DFT results

Compound  Case  Functional  Remark  E$_B$(Ta 4f7/2) (E$_F$ = 0, calibrated to one experimental line) [eV]  Ta 4f7/2 chemical shift referenced to the substrate's own Ta 4f7/2 line [eV]  Ta 4f7/2 core-level shift excluding final-state screening, relative to the same line of the substrate [eV]  Relaxation contribution to the Ta 4f7/2 chemical shift with respect to the substrate peak [eV]
bare (110)-oriented tantalum surface  surface Ta atom (bonded to H and 10 Ta, and to Si of the adsorbate; 0.1 Å above the adsorbate-free surface's top heavy atom; one of 4 alike) beside the adsorbed product of the step Si2H6 → SiH3* + SiH3*, coverage 0.81 per nm²  r2SCAN ΔSCF on r2SCAN+rVV10 geometries  its lab check passed, but had no case like this; the product may have lower forms  21.90  0.33  0.38  -0.05